Computed values

Formula & System & Method & Remark & E$_B$(C 1s) (adsorbate-free surface E$_{vac}$ = 0, calibrated to one experimental line) [eV] \\
\hline
fluorinated m-HfO$_2$(-111) at a coverage of 18.3 F atoms nm⁻² & C atom (bonded to H and 3 F) of intact adsorbed CHF3, adsorption density 0.76 nm⁻² & r2SCAN ΔSCF on r2SCAN+rVV10 geometries & its lab check passed, but had no case like this; the surface is metastable, as it has a lower form & 298.79 \\